Within PBEsol, neutral antisite chromium on the iridium sublattice (site 1 of 2) in Ir6CrTi [P-6m2] (24-atom cell, chemical potentials of the pure elements) is found to have a formation energy of 0.64 eV.
Neutral antisite lead on the mercury sublattice in HgSn2PbTe4 [P2/m] (32-atom cell, chemical potentials of the pure elements) was studied in MACE-MPA-0 (machine-learned potential), where its formation energy equals -0.76 eV.